Computed values

## a shorted capacitor of polar (Pca21) Hf0.5Zr0.5O2 (001) between O-ended IrO2(100) electrodes, 8 cation planes thick, ordered alloy, rutile IrO2 strained to fit the film, abrupt single-domain model, polarization counted from cubic fluorite, with 1/2 N added for each outermost cation at its top interface, polarized toward the top interface, at the interface that the polarization points toward
r2SCAN+rVV10 results
remark: not checked against measurements; the film reconstructed here
areal density of O(film)–Ir(electrode) contacts: 6.3 per nm²
shortest O(film)–Ir(electrode) distance: 1.98 Å
average O–Ir contact length (O in the film, Ir in the electrode): 2.01 Å
areal density of Zr(film)–O(electrode) contacts: 5.0 per nm²
shortest Zr(film)–O(electrode) distance: 2.14 Å
average Zr–O contact length (Zr in the film, O in the electrode): 2.45 Å